Task: estimate the r2SCAN on r2SCAN+rVV10 geometries result for an unsupported (100) slab of rutile TiO2 (space group P42/mnm) containing 5 cation layers (zero adsorbate coverage) (remark: not checked against measurements; these methods wrongly put other TiO2 phases below rutile).
Answer: energy difference ΔE relative to the bulk tetragonal rutile (P42/mnm) phase 322.0 meV per cation